Calculated properties

- SiH₃Cl(ads) → SiH₂Cl(ads) + H(ads) on Ni-terminated δ-Ni₂Si(100) (axes b < a < c), Si-precovered at 13.4 nm⁻², simulation cell of 1.05 nm² in the surface plane: optB88-vdW//rev-vdW-DF2 (remark: not checked against measurements; the surface itself rearranges) ΔE of reaction with adsorbates at infinite separation -1.20 eV
- initially bare Nb(110), after adsorbing 1.1 Br per nm², reaction Br(g) → Br(surface), 0.92 nm² cell: RPBE//r²SCAN+rVV10 (remark: r2SCAN+rVV10 missed its lab check) integral reaction energy at this coverage, averaged from zero coverage -3.84 eV
- cleavage of the Si–N bond in the cluster model Si(OSiH₃)(NH₂)₂–NHSiH₃ of silicon oxynitride by two HF in water, 3 additional explicit water molecules, 1 M preassociated etchant, associative pathway: ωB97M-V/C-PCM//B3LYP-D4 (remark: this method missed its lab check; the change with temperature is unreliable; probably overstates the barrier, as another protonated group would leave first; another path, with a much lower barrier, may be taken instead; ωB97M-V's Si-N barriers are far below those from measured etch rates) log10(k_Eyring/s⁻¹) per bond at 80 °C with 1 mol/L pre-associated etchant 8.8
- clean Al(111), N atom (bonded to 2 C and Si) of intact adsorbed SiMe2(NMe2)2, 0.91 nm⁻² coverage: r²SCAN ΔSCF on r²SCAN+rVV10 geometries (remark: its lab check passed, but had no case like this; the hole is probably overscreened in this small cell; a charge-transfer final state, so the main line may lie higher) binding energy of the N 1s photoemission line (zero at the Fermi level, calibrated using one measured line) 400.30 eV
- indium zinc oxide (amorphous, 1 In per 2 Zn), H atom (of a hydroxyl; nearest O at 0.969 and 2.38 Å; its O has Zn at 1.97 Å (which has 4 O), Zn at 2.02 Å (4 O), Zn at 2.14 Å (4 O)) at interstitial H (charge -1; as a hydroxyl; nearest metals Zn at 2.5 Å, Zn at 2.6 Å, Zn at 2.7 Å, Zn at 2.8 Å and Zn at 2.9 Å): LAK on r²SCAN geometries (remark: such values missed their lab check, which had only other elements; a learned potential made the glass; it may ionize in a larger cell; metals trap two of the electrons, and in HSE06 such forms are almost never as stable as charge +1; includes a lasting rearrangement of the glass) ²H NMR quadrupolar coupling parameter C_Q 0.290 MHz, EFG asymmetry parameter η 0.04
- polar o-HfO₂ (011) (bulk Pmn2_1, free-standing slab, 5 cation layers), O exchanged for NH on both surfaces at 2 per 43 Å² each, indexed to lattice parameters 3.4, 5.1 and 3.8 Å: one-shot HSE06 on r²SCAN+rVV10 orbitals and geometries (remark: not checked against measurements) ΔE_bulk of the parent phase relative to the m-phase (P21/c) 136.2 meV per cation
- Rh(C2H4)2(acac) adsorbed on Rh(111) precovered with 5.7 NH per nm², 1.57 nm² cell, acac: acetylacetonate: rev-vdW-DF2 (remark: this method missed its lab check on clean surfaces; it may split as it lands; it binds differently on the clean surface) coverage-induced change in adsorption energy from the clean surface (positive if weaker) 1.30 eV
- gaseous SnMe, name: methyltin: G0W0@ωB97X-D3(BJ)//ωB97X-D3(BJ) (remark: not checked against measurements) E_B of occupied level 1 (numbered from the HOMO, degenerate levels grouped) 6.7 eV, E_B of occupied level 2 (numbered from the HOMO, degenerate levels grouped) 8.9 eV, E_B of occupied level 3 (numbered from the HOMO, degenerate levels grouped) 9.2 eV, E_B of occupied level 4 (numbered from the HOMO, degenerate levels grouped) 13.8 eV, E_B of occupied level 5 (numbered from the HOMO, degenerate levels grouped) 13.9 eV, E_B of occupied level 6 (numbered from the HOMO, degenerate levels grouped) 14.4 eV
- tetragonal magnesium zinc selenide MgZnSe₂ (space group P4̄m2), Ni(Zn), ordered alloy, at the chemical-potential limit that minimizes the defect formation energy, μ_Ni = 0 eV and μ_Zn = -0.91 eV referenced to the elements: r²SCAN+rVV10 with HSE06 band edges (remark: a lower state may be missing; not checked against measurements) formation energy at the VBM for charge state +2 1.17 eV
- CH₃CH(CH₃)OH* → CH₃C(CH₃)OH* + H* on Ru(0001) already carrying 2.9 × 10¹⁴ PF₃/cm², simulation cell of 1.02 nm² in the surface plane: harmonic transition-state theory on r²SCAN+rVV10//rev-vdW-DF2 (remark: the same calculation in rev-vdW-DF2 missed its lab check on clean surfaces' barriers; may be too fast, as any rise to the separated fragments isn't counted) log10 k_fwd (s⁻¹) at 200 °C 5.3, log10 k_fwd (s⁻¹) at 300 °C 6.5, log10 k_fwd (s⁻¹) at 400 °C 7.4
- aqueous oxidation of the Si-Ge bond of Si(OH)2-Ge on an edge of a ten-atom cage cut from silicon and capped with H, as on a (100) face, with Si elsewhere (a cluster model of SiGe) by peracetic acid, 3 additional explicit water molecules, 1 M etchant, stepwise oxidation: LC-ωPBE-D3(BJ)/SMD//B3LYP-D4 (remark: this method missed its lab check; ωB97M-V's barriers for Ge and SiGe are far above those from measured etch rates) Gibbs free energy of activation ΔG‡ at 25 °C for the greatest climb from the reactants or any previously reached minimum 85.7 kJ/mol, per-bond log10 TST rate (rate in s⁻¹) for 1 M etchant at T = 25 °C -2.2
- ZnEt2 adsorbed on bare WC(0001), ending in W, coverage 1.14 per nm², reacted: split into ZnC2H5 (on W) and C2H5 (on W), 1 Zn-C bond opened: rev-vdW-DF2 (remark: the same calculation in r2SCAN+rVV10 missed its lab check; other products may be lower) adsorption energy of the reacted state relative to the gas-phase molecule (negative if exothermic) -2.95 eV
- rutile TiO₂ (space group P4₂/mnm), Mo(Ti), total magnetic moment 1 μB for q = +1 and 2 μB for q = 0: HISS (remark: depends on the cell's size; such barriers missed their lab check, and real ones can be far lower) Marcus barrier height for electron trapping at the defect with charge +1 0.02 eV
- clean β-Ga₂O₃(010) surface, surface Ga atom (bonded to 4 O, and to N of the adsorbate; 0.2 Å below the adsorbate-free surface's top heavy atom) beside reacted SiMe2(NMe2)2 (split into C4H12NSi (on Ga and O) and C2H6N (on Ga)), 0.73 nm⁻² coverage: HSE06 ΔSCF on r²SCAN+rVV10 geometries (remark: its lab check passed, but had no case like this; the surface is metastable, as it has a lower form; other products may be lower) E_B(Ga 2p3/2) − E_B(substrate Ga 2p3/2) 0.07 eV
- tetragonal SrTiO₃, Ag(Ti), charge -2, spin 1/2, about Ci symmetry, nucleus: Sr with 12 O at 2.54 to 3.13 Å, 3.41 Å from the atom with the most spin, mean of 4 alike: r²SCAN on HSE06 geometries (remark: some of the distortion may be the host's own; the isotropic part lacks core polarization) isotropic ⁸⁷Sr hyperfine coupling constant 0.94 MHz, ⁸⁷Sr anisotropic hyperfine coupling b (A∥ = a + 2b) -0.02 MHz
- gaseous SnCl3(hfac), name: trichloro(hexafluoroacetylacetonato)tin: ωB97X-D3(BJ) zero-point vibrational energy (ZPVE) 1.957 eV
- monoclinic HfO₂(001)/amorphous SiO₂ stack, Hf atom (bonded to 1 H at 2.06 Å and 7 O at 2.08 to 2.48 Å; bonded to the added H; 4.0 Å into the monoclinic HfO2 from the interface) at interstitial H (charge -1; 4.2 Å into the monoclinic HfO2 from the interface) in a stack: HSE06 ΔSCF (remark: atoms' shifts narrowly missed their lab check; one small model of the interface; the frozen core made Hf's shifts 21% too large in test molecules) Hf 4f core-level shift relative to the same atom in the defect-free structure -0.17 eV
- zero-bias junction of w-Al₀.₆₇Sc₀.₃₃N(0001) with Ti-terminated TiN(111) on both sides, 8 cation planes thick, ordered alloy with zigzag chains of the rarer cation, rock-salt TiN strained to fit the film, single domain, with In in place of all the outermost cations at its top interface, polarized away from the top interface: LDA on r²SCAN+rVV10 geometries (remark: not checked against measurements; the electrode is strained by up to 5.6%; an interface reacted) Δ(E_CBM − E_F) at the top interface relative to the stoichiometric termination 1.00 eV
- (100) facet of HfF₄, ligand transfer F* + HCOOH → HCOO* + HF, which hands HCOO to a top Hf atom (originally bonded to 6 F), lateral cell area of 1.52 nm²: rev-vdW-DF2//r²SCAN+rVV10 (remark: not checked against measurements) adsorption energy of the reactant in the initial state, negative when bound -1.45 eV, reaction energy from the separated reactants to the adsorbed products, before desorption -0.81 eV, overall reaction energy for the lowest-energy surface structure found, separated reactants to separated products -0.31 eV
- shorted metal-ferroelectric-metal structure of Pca2_1 ZrO₂(001) with Ti-terminated TiN(111) as top and bottom electrodes, 8 cation planes thick, rock-salt TiN strained to fit the film, abrupt single-domain model, polarization counted from cubic fluorite, with 1/2 F added for each outermost cation at its top interface, at the bottom electrode: r²SCAN+rVV10 (remark: this method missed its lab check; a band edge is near the Fermi level in r2SCAN+rVV10, so carriers may spill into the film; electrons in the film probably pin an interface's barrier; includes any change in the interface's bonding) Δφ_Bn on switching P from pointing toward the electrode to pointing away from it 0.62 eV
- zincblende GaAs, Au(Ga), charge 0, spin 1, about C3v symmetry, nucleus: As with 4 Ga at 2.45 Å, 6.26 Å from the atom with the most spin, mean of 3 alike: r²SCAN on HSE06 geometries (remark: the ground state is unsure; sensitive to the k-mesh) ⁷⁵As NQCC -2.86 MHz, N↑ − N↓ in the atom's Voronoi cell 0.022 electrons
- hexagonal tantalum nitride TaN (space group P6̄2m), vacancy-assisted Fe migration, Ta sublattice, paired with V_Ta, rich limits at the elemental references or the onset of spontaneous vacancy formation, other compounds not considered: optB86b-vdW on r²SCAN geometries (remark: the same calculation in r2SCAN missed its lab check; may not be converged with the cell's size; diffusion in real samples may be far faster) Q with thermal equilibrium vacancies (Ta-rich limit) 6.58 eV, Q with thermal equilibrium vacancies (N-rich limit) 3.90 eV
- reaction IrCp(CO)2* + O* → IrCp(CO)* + CO2* on Ir(100): harmonic transition-state theory on r²SCAN+rVV10//rev-vdW-DF2 (remark: the same calculation in rev-vdW-DF2 missed its lab check on barriers; an adsorbate's ring lies on the surface, and has nearly left its metal; the saddle is only one stage's, and another may be higher; DFT didn't follow the whole path) log10 of the forward rate constant in s⁻¹ at 200 °C, per site at unit coverages -6.6, log10 of the forward rate constant in s⁻¹ at 300 °C, per site at unit coverages -3.2, log10 of the forward rate constant in s⁻¹ at 400 °C, per site at unit coverages -0.7, lg(k_rev/s⁻¹) at 300 °C, site-normalised, unit coverages 1.1
- Σ3 (110) twist grain boundary in bcc Mo, 0 K tensile test along the boundary normal without Poisson contraction, 39-site bicrystal, smallest width 2.7 Å, boundary separation 15 Å, cutoff energy 450 eV, strain referenced to the pristine bicrystal length, tensile positive: RPBE tensile stress at 0% strain -0.1 GPa, tensile stress at 3% strain 10.4 GPa, tensile stress at 6% strain 19.2 GPa, tensile stress at 9% strain 25.6 GPa, tensile stress at 12% strain 30.3 GPa, tensile stress at 15% strain 33.8 GPa
- (112̄0) face of 4H-SiC terminated by hydrogen, neutral Ga atom on Si's site, periodic cell with a 1.07 nm² cross section: r²SCAN+rVV10 (remark: this method missed its lab check) fifth-to-first-layer segregation energy, negative if favourable 0.14 eV, segregation energy from the fifth atomic layer to the second atomic layer (negative if favourable) 0.07 eV, third-layer segregation energy relative to the fifth layer, negative if favourable -0.01 eV, segregation energy from the fifth atomic layer to the fourth atomic layer (negative if favourable) 0.00 eV, segregation energy from the fifth atomic layer to the top atomic layer, with that site's H gone to the gas as ½ H2 (negative if favourable) -0.88 eV
- gallium zinc oxide (amorphous, 1 Ga per 2 Zn), O atom (bonded to 1 Ga and 2 Zn; 2.58 Å from the defect) at interstitial H (charge -1; as H on metal; nearest metals Zn at 1.6 Å, Zn at 1.7 Å, Zn at 2.3 Å, Zn at 2.5 Å and Ga at 2.9 Å): r2SCAN (remark: not checked against measurements; a learned potential made the glass; usually not the lowest form at this charge; without the cell's charged background, about 0.2 eV higher per unit of positive charge; with the core hole its sign may differ) O 1s BE shift (initial state only) vs. mean O BE of the defect-free film -0.78 eV, initial-state ΔBE(O 1s) vs. the same atom without the defect -0.13 eV
- initially bare Au(100), after adsorbing 3.0 Cl per nm², 1.34 nm² cell: r²SCAN+rVV10 mean Bader charge before modification of surface Au bonded to 1 Cl of the added atoms -0.05 e, post-modification mean Bader charge of surface Au bound to 1 added Cl 0.13 e, d_bb(Au–Au), mean over intact back bonds, before modification, surface Au bonded to 1 added Cl 2.891 Å, mean bond distance from surface Au carrying 1 added Cl to its back-bonded Au neighbours, intact bonds, after modification 2.953 Å
- β-ZrF₄ (1̄11) surface, reaction Zr(OCH3)3* + F* + Si(CH3)3(OCH3)(g) → Zr(OCH3)4* + SiF(CH3)3(g) at a top Zr atom (originally bonded to 6 F), lateral cell area of 1.80 nm²: ωB97M-V//r²SCAN+rVV10 (remark: not checked against measurements; a state may be metastable) reaction energy for uptake of the ligand -0.08 eV
- AlH₃Cl* + NiCl* -> AlH₂Cl* + NiHCl* on Al-terminated NiAl (100): RPBE//rev-vdW-DF2 (remark: this method puts whole depositions too far uphill) ΔE of reaction with adsorbates at infinite separation -0.17 eV
- bare (100)-oriented silicon surface with asymmetric dimers in a primitive (2×2) pattern, C atom (bonded to 2 H, N and C; C-N 1.50 Å, C-C 1.52 Å; one of 2 alike) of intact adsorbed Hf(NEtMe)4, 0.42 nm⁻² coverage: HSE06 ΔSCF on r²SCAN+rVV10 geometries (remark: not checked against measurements) C 1s XPS peak shift in binding energy, referenced to C with bonds to 2 H, N and C in Hf(NEtMe)4 vapour 0.07 eV
- a-InGaZnO (In:Ga:Zn = 3:2:1), O atom (bonded to 1 In, 1 Ga and 1 Zn; 3.78 Å from the defect) at an O vacancy (charge 0; the missing O was bonded to 1 In, 1 Ga and 1 Zn; nearest metals Zn at 2.1 Å, In at 2.3 Å, Ga at 2.5 Å, Ga at 2.6 Å and Zn at 3.2 Å): r2SCAN (remark: not checked against measurements; a learned potential made the glass; with the core hole its sign may differ) O 1s BE shift (initial state only) vs. mean O BE of the defect-free film 0.42 eV, initial-state ΔBE(O 1s) vs. the same atom without the defect 0.24 eV
- F-43m phase of BP with Te-for-P substitution at 6.25% of the P positions (doping level 2.7×10²¹ cm⁻³), neutral dopants on a regular lattice, r2SCAN cell of the dopant-free crystal, SOC off: TASK on r²SCAN geometries (remark: not checked against measurements) band velocity renormalization v/v_undoped at the Fermi surface (corrected for Brillouin-zone folding) 1, spectral weight of the band crossing E_F after unfolding 98 %, proportion of the band's wavefunction weight on Te sites at E = E_F 7.9 %, replaced-atom character of the undoped band at the Fermi surface 3.9 %